First-principles data

[r2SCAN+rVV10] polar orthorhombic (Pca21) ZrO2 with B on 6.25% of the cation sites and compensating vacancies on 1.56% of the O sites, stress-free, one quasi-random Zr30B2O63 cell: average Born effective charge of B = 2.51 e, average Born effective charge of Zr = 5.32 e, average Born effective charge of O = -2.61 e
[r2SCAN+rVV10] polar orthorhombic (Pca21) HfO2 with B on 12.5% of the cation sites and compensating vacancies on 3.12% of the O sites, stress-free, one quasi-random Hf28B4O62 cell: average Born effective charge of B = 2.42 e, average Born effective charge of Hf = 5.07 e, average Born effective charge of O = -2.45 e